Simulation summary

We ran DFT (r2SCAN) on Sc2FeGa3 intermetallic (space group P-1) and found that its per-atom electron population of the occupied Sc(3d) states is 1.9, its E_F-referenced center of mass of the occupied Sc 3d partial DOS is -1.81 eV, its per-atom electron population of the occupied Fe(3d) states is 6.7, its E_F-referenced center of mass of the occupied Fe 3d partial DOS is -2.44 eV, its per-atom electron population of the occupied Ga(4s) states is 1.1 and its E_F-referenced center of mass of the occupied Ga 4s partial DOS is -6.86 eV.
When Y2MgIr3Ge4 (yttrium magnesium iridium germanide) (space group P-4m2) is calculated with DFT (r2SCAN), the per-atom electron population of the occupied Y(4d) states is 2.1, the E_F-referenced center of mass of the occupied Y 4d partial DOS is -2.58 eV, the per-atom electron population of the occupied Ir(5d) states is 8.2, the E_F-referenced center of mass of the occupied Ir 5d partial DOS is -3.00 eV, the per-atom electron population of the occupied Ge(4s) states is 1.4 and the E_F-referenced center of mass of the occupied Ge 4s partial DOS is -9.46 eV.
We ran r²SCAN+rVV10 on C16H30N2NiO10 (space group P-1) and found that its per-atom electron population of the occupied N(2p) states is 3.5, its DOS-weighted average of E − E_VBM over occupied N 2p states is -5.55 eV, its per-atom electron population of the occupied H(1s) states is 0.6, its DOS-weighted average of E − E_VBM over occupied H 1s states is -6.26 eV, its per-atom electron population of the occupied Ni(3d) states is 8.3 and its DOS-weighted average of E − E_VBM over occupied Ni 3d states is -1.75 eV.
When CNaO7PSn (space group P21/m) is calculated with DFT (r2SCAN), the per-atom electron population of the occupied P(3p) states is 1.0, the DOS-weighted average of E − E_VBM over occupied P 3p states is -5.53 eV, the per-atom electron population of the occupied O(2p) states is 4.9 and the DOS-weighted average of E − E_VBM over occupied O 2p states is -2.96 eV.
We ran DFT (r2SCAN) on ZrAuGa (space group P-6m2) and found that its per-atom electron population of the occupied Ga(4p) states is 2.6 and its E_F-referenced center of mass of the occupied Ga 4p partial DOS is -3.20 eV.
We ran DFT (r2SCAN) on K2Tl2MnO6 (potassium thallium manganese oxide) (space group C2/m) and found that its per-atom electron population of the occupied K(3p) states is 5.9, its DOS-weighted average of E − E_VBM over occupied K 3p states is -12.42 eV, its per-atom electron population of the occupied Tl(6s) states is 0.8, its DOS-weighted average of E − E_VBM over occupied Tl 6s states is -5.17 eV, its per-atom electron population of the occupied Tl(6p) states is 0.7 and its DOS-weighted average of E − E_VBM over occupied Tl 6p states is -2.89 eV.
We ran DFT (r2SCAN) on PdPt14Sn intermetallic (space group Amm2) and found that its per-atom electron population of the occupied Pd(4d) states is 9.3, its E_F-referenced center of mass of the occupied Pd 4d partial DOS is -2.95 eV, its per-atom electron population of the occupied Pt(5d) states is 9.0, its E_F-referenced center of mass of the occupied Pt 5d partial DOS is -3.30 eV, its per-atom electron population of the occupied Sn(5s) states is 1.3 and its E_F-referenced center of mass of the occupied Sn 5s partial DOS is -8.74 eV.
We ran DFT (r2SCAN) on AlLaO6Te (space group P-31c) and found that its per-atom electron population of the occupied La(5d) states is 1.0, its DOS-weighted average of E − E_VBM over occupied La 5d states is -2.43 eV, its per-atom electron population of the occupied La(4f) states is 0.2, its DOS-weighted average of E − E_VBM over occupied La 4f states is -1.27 eV, its per-atom electron population of the occupied Al(3p) states is 0.6 and its DOS-weighted average of E − E_VBM over occupied Al 3p states is -3.22 eV.